Calculated properties

(103) Co2 Ge2 U1 surface [I4/mmm]; RPBE; nitrogen adsorption energy calculated with the RPBE functional -0.71 eV